Computed values

At the r2SCAN level, F bound to a monovacancy in Os (space group P63/mmc) (fluorine with 3 Os in its first coordination shell) (remark: rough, from a coarse k-mesh) shows a defect relaxation volume of 0.3 Å3. According to PBEsol, interstitial Hf in BN (space group F-43m) (in the lowest form on its migration path) (remark: not checked against measurements) has a defect relaxation volume in charge state +4 at EF = E_VBM of 24.5 Å3 and a ΔV_rel (q = +4, EF = EC) of 26.3 Å3.